Simulation summary

With DFT-r2SCAN, we obtain for SnInNb6 [Pm-3] a calculated electronic band gap of 0.0 eV.